Task: estimate the r2SCAN+rVV10 result for a-Si31.2Y7Al2.9O22.4N36.5 (remark: a learned potential made the glass).
Answer: mass density 3.452 g/cc, elastic modulus 176 GPa, average cation coordination 4.43, mean nearest-neighbour bond distance 1.887 Å and energy of formation -1.93 eV atom⁻¹

Q: What does a learned potential give for amorphous Sb25Ga15Te60?
A: The mass density is 5.738 g/cc, the total atomic number density is 29.42 atoms/nm³ and the mean coordination number ⟨r⟩ is 3.052.

Task: estimate the r2SCAN with HSE06's shift result for amorphous Ge30Si16Se41S13 (remark: a learned potential made the glass).
Answer: n at 1550 nm 2.959

Q: What does r2SCAN with HSE06's shift give for amorphous Sb29Ge18Te53 (remark: a learned potential made the glass; this method failed a lab check: Tauc gap, between like materials)?
A: The calculated E_g (Tauc) is 0.510 eV.

Task: estimate the r2SCAN with HSE06's shift result for a-Hf30.8Zr7.7O30.8N30.8 (remark: a learned potential made the glass).
Answer: calculated E_g (Tauc) 3.08 eV and n at 633 nm 2.524

Task: estimate the r2SCAN with HSE06's shift result for a-Zr-Y-Hf-O (cation ratio Zr:Y:Hf = 61:24:15) (remark: a learned potential made the glass).
Answer: calculated E_g (Tauc) 5.15 eV and n at 633 nm 2.126

Task: estimate the r2SCAN+rVV10 result for a-Zr34.1Sc5.1O31N29.8 (remark: a learned potential made the glass).
Answer: mass density 5.293 g/cc, elastic modulus 137 GPa, average cation coordination 5.67, mean nearest-neighbour bond distance 2.151 Å and energy of formation -2.64 eV atom⁻¹

Q: What does r2SCAN+rVV10 give for a-S-Ge-Se (34 at.% Ge and 23 at.% Se, balance S) (remark: a learned potential made the glass)?
A: The mass density is 3.247 g/cc, the elastic modulus is 17.2 GPa, the mean coordination is 2.67, the mean nearest-neighbour bond distance is 2.286 Å and the energy of formation is -0.262 eV atom⁻¹.